DFT results

When an In atom (with a share of the trapped electrons; neighbours O at 2.09, 2.11, 2.23 and 2.39 Å; nearest metal In at 2.87 Å; 3.2 Å from the defect) at interstitial H (charge -1; as a hydroxyl; nearest metals Ga at 2.3 Å, Zn at 2.6 Å, In at 2.8 Å, In at 2.8 Å and Zn at 2.9 Å) in low-density amorphous InGaZnO<sub>4</sub> (5.53 g/cm³) is calculated with r2SCAN meta-GGA (remark: a learned potential made the glass; it may ionize in a larger cell; metals trap two of the electrons, and in HSE06 such forms are almost never as stable as charge +1; includes a lasting rearrangement of the glass), the n<sub>s</sub>(defect) − n<sub>s</sub>(no defect) within the same atom's sphere is 0.09.